Calculated properties

formula  case  method  remark  Zn 2p core-level shift (CLS) from the mean Zn binding energy in the pristine film [eV]
a-InGaZnO4 (cooling rate 3 K/ps)  Zn atom (neighbours O at 1.92, 1.99, 2.01 and 2.25 Å; nearest metal Zn at 3.04 Å; 3.04 Å from the defect) at an O vacancy (charge +2; the missing O was bonded to 1 In, 1 Ga and 2 Zn; nearest metals Zn at 1.8 Å, Zn at 1.8 Å, Ga at 2.7 Å, In at 3.0 Å and Zn at 3.0 Å)  LAK ΔSCF on r2SCAN geometries  not checked against measurements; a learned potential made the glass; includes a lasting rearrangement of the glass; without the cell's charged background, about 0.2 eV higher per unit of positive charge  0.72